When the reaction CH3CH(CH3)OH* → CH3CH(CH2)OH* + H* on Rh(111) precovered with 1.9 (Cp) per nm² (1.57 nm² cell) is calculated with optB88-vdW//rev-vdW-DF2 (remark: the same calculation in rev-vdW-DF2 missed its lab check on clean surfaces' barriers), the ETS − EIS, with the adsorbed reactant as initial state is 0.82 eV.
When the dissociation of AlH(CH3)2* into Al(CH3)2* and H* on the Al-terminated θ-CuAl2(001) surface precovered with 9.6 Cl atoms/nm² (1.46 nm² cell) is calculated with rev-vdW-DF2 (remark: this method missed its lab check on clean surfaces' barriers; the surface itself rearranges; the layer rearranges into a higher form than its reference, and a lower one may exist; the layer has a lower arrangement that the search missed; may include a further rebuilding of the surface), the ETS − EIS, with the adsorbed reactant as initial state is 0.25 eV.